PBEsol predicts that Mn1 Mo1 N1 (Pmn21) has a V/N of 10.8 Å³/atom.
r²SCAN predicts that Ba1 In2 O6 Ru1 (P-1) has a ΔH_f of -1.87 eV per atom.
r2SCAN+rVV10 gives Ni3 Te5 Ti1 (P-1) a density ρ of 7.22 g/cm^3, a ΔE vs. competing phases of 20 meV/atom, a cohesive energy per atom of 3.98 eV per atom and a density of states at the Fermi energy of 0.43 per eV per atom.
r2SCAN+U gives CuNiO2 (C2/m) a modulus of rigidity of 70 GPa and a Young's modulus of elasticity of 185 GPa.